First-principles data

VGe2O6 (space group C2/c) | CHGNet 0.3.0 (machine-learned potential) (remark: without LO-TO splitting) | highest zone-center phonon 816 cm-1
TaV2Ru (space group F-43m) | PET-OMat-S (machine-learned potential) (remark: without LO-TO splitting) | highest zone-center phonon 268 cm-1
Rh2PtIn (space group I4/mmm) | GGA-PBEsol (remark: without LO-TO splitting) | highest zone-center phonon 221 cm-1
ScIn₂AlN₄ (space group R3m, #160) | MACE-MPA-0 (machine-learned potential) (remark: without LO-TO splitting) | highest zone-center phonon 633 cm-1